According to r²SCAN+U, monoclinic MnH2CPO6 (C2/m) has a maximum sphere-projected spin moment of 4.28 μB.